Calculated properties

| crystal | symmetry | case | theory | electronic density of states near the Fermi level (within about 0.4 eV) [states/eV per atom] | strain energy [meV per atom] | longitudinal stress in uniaxial tension (+) or compression (−) [GPa] |
|---|---|---|---|---|---|---|
| monoclinic ordered MoReS2.5Te0.5Se | Pm | +1.5% [100] uniaxial strain, lateral dimensions fixed | HSE06+D3(BJ) | 0.310 | 1.983 | 2.371 |